DFT results

RPBE//rev-vdW-DF2 gives CH2CH2OH(ads) on C6H6-precovered Mo(110) with a C6H6 areal density of 1.7 × 10^14 cm⁻² (lateral cell area: 1.75 nm²) (remark: the same calculation in rev-vdW-DF2 missed its lab check on clean surfaces; the clean surface was searched harder than the layer; the clean surface's cell may differ in width) a ΔE_ads relative to the clean surface (positive = weaker adsorption) of 0.27 eV.
optB88-vdW//rev-vdW-DF2 predicts that Ru(acac)2(CO)2 adsorbed on Ru(0001) precovered with 5.7 NH per nm² (1.59 nm² cell, acac: acetylacetonate) (remark: the same calculation in rev-vdW-DF2 missed its lab check on clean surfaces) has a ΔE_ads relative to the clean surface (positive = weaker adsorption) of 0.46 eV.